compound, case, theory, remark, result
gaseous ReF3⁻, "quartet, anion of: rhenium trifluoride", ωB97X-D3(BJ), -, mode 1 harmonic frequency (6 modes sorted low to high) 94 1/cm; mode 2 harmonic frequency (6 modes sorted low to high) 175 1/cm; mode 3 harmonic frequency (6 modes sorted low to high) 252 1/cm; mode 4 harmonic frequency (6 modes sorted low to high) 544 1/cm; mode 5 harmonic frequency (6 modes sorted low to high) 574 1/cm; mode 6 harmonic frequency (6 modes sorted low to high) 601 1/cm
gas-phase ion-pair formation e⁻ + InMe2(dmp) → InMe2⁻ + dmp⁺ (rearranged) + e⁻, dmp: 3-dimethylaminopropyl, B2GP-PLYP-D3(BJ)//ωB97X-D3(BJ), not checked against measurements, "E_th (thermochemical, 0 K) 6.95 eV"
"h-BN-like Al₀.₆₇Sc₀.₃₃N with 16.7% Ga substitution on the cation sublattice, layers constrained to be planar", "epitaxially strained to the (0001) plane of the wurtzite phase at -3% biaxial strain, single Al₂₄Sc₁₆Ga₈N₄₈ SQS", HSE06 on r2SCAN+rVV10 geometries, this method missed its lab check, theoretical electronic band gap (counting any defect levels) 3.14 eV
bare InP(110) surface, "O atom (bonded to H and C, and to In of the surface) of intact adsorbed EtOH, at a coverage of 0.68/nm²", PBEsol ΔSCF on r2SCAN+rVV10 geometries, "its lab check passed, but had no case like this", O 1s core-electron binding energy (CEBE) from the adsorbate-free substrate's vacuum level on a scale anchored to one measured line 538.02 eV
gas-phase ion-pair formation e⁻ + AlMe3(C2H4) → AlMe3⁻ + C2H4⁺ + e⁻, -, ωB97M-V//ωB97X-D3(BJ), not checked against measurements, "E_th (thermochemical, 0 K) 10.73 eV"
orthorhombic Hf0.5Zr0.5O2(100) on amorphous SiO2, O atom (bonded to 2 Hf at 1.97 to 2.64 Å and 1 Zr at 2.03 Å; 2.7 Å from the defect's centre; 3.1 Å into the orthorhombic Hf0.5Zr0.5O2 from the interface) at an O vacancy (charge 0; 5.7 Å into the orthorhombic Hf0.5Zr0.5O2 from the interface) in a stack, r2SCAN ΔSCF on HSE06 geometries, atoms' shifts narrowly missed their lab check; one small model of the interface; the alloy is an ordered stand-in, core-level O 1s binding-energy shift (relative to the mean line inside the orthorhombic Hf0.5Zr0.5O2 without the defect) -0.66 eV
reaction CuI* + Al* → AlI* + Cu* on Al-terminated θ-CuAl2(001), -, optB88-vdW//rev-vdW-DF2, this method puts whole depositions too far uphill; the surface itself rearranges, reaction energy with each species adsorbed separately 0.41 eV
Ru(CH3C(CH)C(CH2)CH3)(CO)3 adsorbed on Ru/Si-terminated CsCl-type RuSi(110), -, r2SCAN+rVV10//rev-vdW-DF2, the same calculation in rev-vdW-DF2 missed its lab check, "reaction energy to form it from solid ruthenium and gaseous CH₄, H₂O and H₂ 10.89 eV"